Within r2SCAN meta-GGA, palladium at the Σ9 (114)[1-10] symmetric tilt grain boundary in bcc molybdenum (one solute per 0.84 nm² of GB, occupying the most loosely packed Mo site) (remark: this method missed its lab check) is found to have a solute segregation energy, referenced to a substitutional site in bulk Mo (negative values favour segregation) of -1.03 eV.
Sn-segregated Mo(110)/TiN(001) coincidence interface (most compressed Mo site, solute density 1/0.84 nm⁻², coincidence cell 12:10, twist 26.2°, ε(TiN) = -1.9%, -4.1%) was studied in r2SCAN meta-GGA (remark: not checked against measurements; an idealized interface, with no sites tried inside the TiN), where its solute segregation energy, referenced to a substitutional site in bulk Mo (negative values favour segregation) equals -0.06 eV.